DFT results

## orthorhombic LaRu₂Ge (space group #63)
vdW-DF-cx results
density of states N(E) averaged over approximately E_F ± 0.2 eV: 0.688 states/eV per atom

## Zr2PdCu (space group P4/mmm)
PET-OMAD-S (machine-learned potential) results
bulk modulus K: 127 GPa

## trigonal ZrSn₂S₆ (space group #163)
r2SCAN+D3(BJ) results
ΔE_f: -0.94 eV/atom

## Bi2CN2O2 (space group P63/mmc)
r2SCAN meta-GGA results
ΔE_f: -0.56 eV/atom

## hexagonal TiCoGe (space group #189), at 10 GPa
optB88-vdW results
magnetization M: 0.00 μ_B/atom

## NiLiAs (space group F-43m)
r2SCAN meta-GGA results
frequency of the lowest Γ-point optical mode (negative values denote imaginary frequencies): 217.6 cm-1

## orthorhombic La₃Cu (space group #62), (001) biaxial strain, ε = -0.75%
PET-MAD-S 1.6 (machine-learned potential) results
V/N: 29.9 Å3/atom

## trigonal ordered CdSe₀.₅Te₀.₅ (space group #156)
HSE06@PBE results
computed direct band gap: 0.877 eV

## rhombohedral La₂CdPtO₆ (space group #148), uniaxially strained by +2.4% along [1-100]
GW (G0W0 from r2SCAN) results
computed band gap: 3.37 eV

## orthorhombic Sr₂Mn₄Si₃Ge (space group #38), at 6 GPa
SevenNet-0 (machine-learned potential) results
V/N: 16.8 Å3/atom

## cubic Sr₂MnReO₆ (space group #225), at 4 GPa
DFT (PBEsol) results
remark: doubtful
magnetization M: 0.12 μ_B/atom
expt.: Sr2MnReO6 (double perovskite, P21/c) at ambient pressure: saturation moment per atom = 0.28 μB (4.2 K, at 5 T)

## trigonal GaAl₂As₃ (space group #156), (0001) biaxial strain, ε = +1.2%
MGGAC results
electron effective mass: 0.35 mₑ

## cubic Ba₂PbTiO₆ (space group #225), (001) biaxial strain, ε = +1%
GLLB-SC results
remark: doubtful
electron effective mass: 0.43 mₑ

## monoclinic CuFe₂Se₄ (space group #12)
r2SCAN meta-GGA results
remark: doubtful
frequency of the lowest Γ-point optical mode (negative values denote imaginary frequencies): 57.72 cm-1

## tetragonal In₂BAs₃ (space group #139)
TM results
remark: doubtful
density of states N(E) averaged over approximately E_F ± 0.2 eV: 0.541 states/eV per atom

## orthorhombic BaLaCuS₂Se (space group #63)
SevenNet-l3i5 (machine-learned potential) results
frequency of the lowest Γ-point optical mode (negative values denote imaginary frequencies): 27.27 cm-1

## orthorhombic Ti₅Ta (space group #38)
PET-OMat-S (machine-learned potential) results
Voigt–Reuss–Hill shear modulus: 28.46 GPa
Hill-averaged Young's modulus: 78.91 GPa
Poisson's ratio ν_H in the Hill approximation: 0.386
polycrystalline P-wave velocity: 4.811 km/s
v_t (polycrystal): 2.070 km/s
Debye temperature from elastic wave velocities: 268.1 K

## trigonal CoNiV₂As₄ (space group #164)
SevenNet-l3i5 (machine-learned potential) results
ΔE_f: -0.36 eV/atom

## rhombohedral Ta₇Cr₆ (space group #166)
r2SCAN meta-GGA results
unit-cell parameter a: 4.927 Å
c: 28.04 Å
calculated density: 13.34 g/cm3
avg. NN distance r_NN: 2.590 Å

## orthorhombic W₄ReMo₃Sn₄ (space group #38), (100) biaxial strain, ε = +0.75%
DFT (PBEsol) results
computed band gap: 0.00 eV

## tetragonal AgZnNbO₄ (space group #82), (001) biaxial strain, ε = -1.5%
SG4 results
electron effective mass: 0.61 mₑ

## trigonal NdAlSi₂ (space group #164)
MACE-MPA-0 (machine-learned potential) results
V/N: 20.7 Å3/atom

## tetragonal Sr₄In₃AuN₄ (space group #107), (001) biaxial strain, ε = +0.75%
r2SCAN meta-GGA results
strain perpendicular to the (001) plane: -0.384 %

## tetragonal ZrFeSi (space group #129)
HISS results
remark: without LO-TO splitting
highest optical phonon frequency at Γ: 429 cm-1